* tetragonal SrAgIn3 (I4mm): r²SCAN silver 4d occupation number per atom 9.8, centre of gravity of the occupied Ag 4d states with respect to the Fermi energy -5.18 eV, indium 5s occupation number per atom 1.2, centre of gravity of the occupied In 5s states with respect to the Fermi energy -5.43 eV, indium 5p occupation number per atom 2.3, centre of gravity of the occupied In 5p states with respect to the Fermi energy -2.64 eV
* rhombohedral Li16Ta2ON8 (R-3): r²SCAN tantalum 5d occupation number per atom 3.0, Ta 5d-band center vs. VBM (occupied states) -2.30 eV, oxygen 2p occupation number per atom 5.5, O 2p-band center vs. VBM (occupied states) -2.30 eV, nitrogen 2p occupation number per atom 4.6, N 2p-band center vs. VBM (occupied states) -1.34 eV
* tetragonal Sc5IrAu4 (P4/mmm): r²SCAN scandium 3d occupation number per atom 1.8, centre of gravity of the occupied Sc 3d states with respect to the Fermi energy -2.62 eV, iridium 5d occupation number per atom 8.2, centre of gravity of the occupied Ir 5d states with respect to the Fermi energy -3.08 eV, gold 5d occupation number per atom 9.6, centre of gravity of the occupied Au 5d states with respect to the Fermi energy -5.22 eV
* trigonal PbMgGeCl6 (P-31c): r2SCAN+rVV10 lead 6s occupation number per atom 2.0, Pb 6s-band center vs. VBM (occupied states) -6.82 eV, lead 6p occupation number per atom 1.2, germanium 4s occupation number per atom 2.0, Ge 4s-band center vs. VBM (occupied states) -5.79 eV, germanium 4p occupation number per atom 1.5
* Y3Pd3Ga8 (Immm): r²SCAN yttrium 4d occupation number per atom 2.0, centre of gravity of the occupied Y 4d states with respect to the Fermi energy -2.69 eV, palladium 4d occupation number per atom 9.2, centre of gravity of the occupied Pd 4d states with respect to the Fermi energy -3.58 eV, gallium 4s occupation number per atom 1.0, centre of gravity of the occupied Ga 4s states with respect to the Fermi energy -7.06 eV
* LuScIn (P63/mmc): r²SCAN indium 5s occupation number per atom 1.2, centre of gravity of the occupied In 5s states with respect to the Fermi energy -5.96 eV, indium 5p occupation number per atom 2.7, centre of gravity of the occupied In 5p states with respect to the Fermi energy -1.98 eV
* monoclinic KHC5O4S2 (P21/c): r2SCAN+rVV10 potassium 3p occupation number per atom 6.0, K 3p-band center vs. VBM (occupied states) -13.17 eV, hydrogen 1s occupation number per atom 0.4, H 1s-band center vs. VBM (occupied states) -10.58 eV, carbon 2p occupation number per atom 2.1, C 2p-band center vs. VBM (occupied states) -6.66 eV
* trigonal Cs3BaGe2Cl9 (P-3m1): r2SCAN+rVV10 germanium 4p occupation number per atom 1.5, chlorine 3p occupation number per atom 5.6, Cl 3p-band center vs. VBM (occupied states) -3.08 eV
* HfAs8O18 (C2/c): r²SCAN hafnium 5d occupation number per atom 1.6, Hf 5d-band center vs. VBM (occupied states) -4.10 eV, arsenic 4s occupation number per atom 1.0, As 4s-band center vs. VBM (occupied states) -7.49 eV, arsenic 4p occupation number per atom 1.4, As 4p-band center vs. VBM (occupied states) -4.56 eV
* CuFeCm2O6 (P21/c): r2SCAN+U copper 3d occupation number per atom 9.0, Cu 3d-band center vs. VBM (occupied states) -4.62 eV, iron 3d occupation number per atom 5.7, Fe 3d-band center vs. VBM (occupied states) -5.85 eV, occupation number n_6d per Cm atom 1.2, occupied Cm 6d band center relative to the VBM -3.43 eV
* hexagonal Nb4ZnC2S (P-6m2): r²SCAN sulfur 3p occupation number per atom 4.5, centre of gravity of the occupied S 3p states with respect to the Fermi energy -6.02 eV
* orthorhombic BaSrCu2As4 (Amm2): r²SCAN barium 5p occupation number per atom 6.0, centre of gravity of the occupied Ba 5p states with respect to the Fermi energy -13.40 eV, copper 3d occupation number per atom 9.7, centre of gravity of the occupied Cu 3d states with respect to the Fermi energy -3.21 eV, arsenic 4s occupation number per atom 1.8, centre of gravity of the occupied As 4s states with respect to the Fermi energy -10.88 eV